Formula	System	Theory	Remark	Result
clean Ru(0001) surface	reaction Ru(chd)(CO)3 → C9H7O3Ru* + H* (by C-H scission; Ru(chd)(CO)3 = tricarbonyl(1,3-cyclohexadiene)ruthenium) at a full inhibitor layer of butanethiol (bound by BuSH → C4H9S* + ½ H2; 5.7 per nm²), less one molecule per cell,, 1.57 nm² slab cell, gas phase at 10 Pa	transition-state theory on r2SCAN+rVV10	not checked against measurements; a product has no bond to the surface, and might desorb; an unconfirmed saddle; with estimated vibrations	log10 of the reverse rate constant in s⁻¹ (250 °C) 8.7
a-Al2O3 (7.2 OH/nm²)	reaction MoF6 → MoF5* + F* at a full inhibitor layer of bis(dimethylamino)dimethylsilane (bound by SiMe2(NMe2)2 + H* → SiC4H12N* + C2H7N; 1.8 per nm²), 1.11 nm² slab cell, gas phase at 10 Pa	transition-state theory on optB88-vdW//r2SCAN+rVV10	not checked against measurements; from a constrained structure, not a true saddle; in the adsorbed product the ligand only bridges to the surface; one patch of a glass that a learned potential made; other bonds change too; the slab has a lower form; the top may be a constrained point on the way into the layer; with estimated vibrations	log10 of the reverse rate constant in s⁻¹ (400 °C) -0.4
clean W(110) surface	reaction EtI → C2H4* + I* + H* (in which further bonds part too; EtI = iodoethane), 1.13 nm² slab cell, gas phase at 10 Pa	transition-state theory on optB88-vdW//r2SCAN+rVV10	r2SCAN+rVV10 missed its lab check on sticking probabilities; a structure isn't fully relaxed; other bonds change too	log10 of the reverse rate constant in s⁻¹ (250 °C) -12.3
a-Ta2O5 (4.7 OH/nm²)	reaction MoCl5 → MoCl4* + Cl* at a full inhibitor layer of (dimethylamino)trimethylsilane (bound by SiMe3(NMe2) + H* → SiC3H9* + C2H7N; 3.9 per nm²), less one molecule per cell,, 1.27 nm² slab cell, gas phase at 10 Pa	transition-state theory on HSE06-D3(BJ)//r2SCAN+rVV10	not checked against measurements; a higher saddle may lie on the way; a product has no bond to the surface, and might desorb; an unconfirmed saddle; one patch of a glass that a learned potential made; the slab has a lower form; with estimated vibrations	log10 of the reverse rate constant in s⁻¹ (400 °C) 3.2
clean Mo(110) surface	reaction MoCl5 → MoCl5* (between the inhibitors) at a full inhibitor layer of 1-octanethiol (bound by OctSH → C8H17S* + ½ H2; 5.9 per nm²), less one molecule per cell,, 1.54 nm² slab cell, gas phase at 10 Pa	transition-state theory on r2SCAN+rVV10	not checked against measurements; each molecule is taken to wait as the bound ion; from a constrained structure, not a true saddle; the inhibitors move aside, over an unknown barrier; the reference layer relaxed to a lower form; the top may be a constrained point on the way into the layer; with estimated vibrations	log10 of the reverse rate constant in s⁻¹ (400 °C) -15.1; log10 of the reaction probability per collision (400 °C) -2.1
model SiOCH: methylated a-SiO2, 2.8 Si-CH3 nm⁻², 1.4 OH nm⁻²	reaction O-H* + Ir(acac)3 → O-Ir(acac)2* + Hacac (Ir(acac)3 = tris(acetylacetonato)iridium) at a full inhibitor layer of (dimethylamino)trimethylsilane (bound by SiMe3(NMe2) + H* → SiC3H9* + C2H7N; 0.7 per nm²), 1.45 nm² slab cell, gas phase at 10 Pa	transition-state theory on HSE06-D3(BJ)//r2SCAN+rVV10	not checked against measurements; one patch of a glass that a learned potential made; the slab may have a lower form; with estimated vibrations	log10 of the reverse rate constant in s⁻¹ (250 °C) 5.2; Arrhenius activation energy of desorption of the gaseous product (250 °C) 1.64 eV; log10 of the rate constant of desorption of the gaseous product in s⁻¹ (250 °C) 2.0
bare TiN(100) surface	reaction MoO2Cl2 → MoO2Cl* + Cl* at a full inhibitor layer of ethanethiol (bound by EtSH → C2H5S* + ½ H2; 5.0 per nm²), less one molecule per cell,, 1.78 nm² slab cell, gas phase at 10 Pa	transition-state theory on optB88-vdW//r2SCAN+rVV10	not checked against measurements; from a constrained structure, not a true saddle; its electronic state is in doubt; other bonds change too; the inhibitors move aside, over an unknown barrier; with estimated vibrations	log10 of the reverse rate constant in s⁻¹ (400 °C) 7.0
a-HfO2 (6.7 OH/nm²)	reaction O-H* + HfCp(NMe2)3 → O-Hf(C5H5)(NMe2)2* + HNMe2 (HfCp(NMe2)3 = (cyclopentadienyl)tris(dimethylamido)hafnium) at a full inhibitor layer of iodoethane (bound by EtI → C2H5* + I*; 1.7 per nm²), 1.19 nm² slab cell, gas phase at 10 Pa	transition-state theory on rev-vdW-DF2//r2SCAN+rVV10	not checked against measurements; a spectator ligand has slipped on or left its metal; from a constrained structure, not a true saddle; one patch of a glass that a learned potential made; with estimated vibrations	log10 of the reverse rate constant in s⁻¹ (250 °C) 7.6
NH2/NH-terminated amorphous Si3N4 (4.3 NH2/nm², 4.3 NH/nm²)	reaction [C4H10N]H* + RuO4 → [C4H10N]ORuO2(OH)* at a full inhibitor layer of butylamine (bound by BuNH2 → C4H11N*; 1.7 per nm²), 1.16 nm² slab cell, gas phase at 10 Pa	transition-state theory on rev-vdW-DF2//r2SCAN+rVV10	not checked against measurements; its edge-sharing tetrahedra may be unusually reactive; its electronic state is in doubt; one patch of a glass that a learned potential made; the slab has a lower form; with estimated vibrations	log10 of the reverse rate constant in s⁻¹ (250 °C) -3.1; log10 of the reaction probability per collision (250 °C) -2.5
clean Cu(111) surface	reaction Hf(NEtMe)4 → C12H31HfN4* + H* (by C-H scission; Hf(NEtMe)4 = tetrakis(ethylmethylamido)hafnium) at a full inhibitor layer of acetic acid (bound by AcOH → C2H3O2* + ½ H2; 6.7 per nm²), 1.48 nm² slab cell, gas phase at 10 Pa	transition-state theory on r2SCAN+rVV10	not checked against measurements; a product has no bond to the surface, and might desorb; the inhibitors move aside, over an unknown barrier; with estimated vibrations	log10 of the reverse rate constant in s⁻¹ (250 °C) 6.4
hydroxylated monoclinic ZrO2(-111) with 4.5 bridging OH nm⁻²	reaction [C2H5O]* + HfCl4 → Cl* + [C2H5O]HfCl3* at a full inhibitor layer of ethanol (bound by EtOH + OH* → C2H5O* + H2O; 4.5 per nm²), 1.33 nm² slab cell, gas phase at 10 Pa	transition-state theory on optB88-vdW//r2SCAN+rVV10	not checked against measurements; from a constrained structure, not a true saddle; in the adsorbed product the ligand only bridges to the surface; other bonds change too; with estimated vibrations	log10 of the reverse rate constant in s⁻¹ (250 °C) -4.8
bare cubic TaN(100), distorted	reaction MoO2Cl2 → MoO2Cl* + Cl*, 1.54 nm² slab cell, gas phase at 10 Pa	transition-state theory on optB88-vdW//r2SCAN+rVV10	r2SCAN+rVV10 missed its lab check on sticking probabilities; a higher saddle may lie on the way; a structure isn't fully relaxed; its electronic state is in doubt; the ideal slab's distortion is peculiar to this cell; the product is barely a minimum; the saddle may be that of another motion	log10 of the reverse rate constant in s⁻¹ (250 °C) 12.2